Simulation summary

Formula & Symmetry & Theory & Calculated band gap [eV] \\
\hline
AlI3O9 & P63 & DFT (PBE) & 2.84 \\
Mg2SnGeO6 & R3 & HSE06 hybrid DFT & 4.66 \\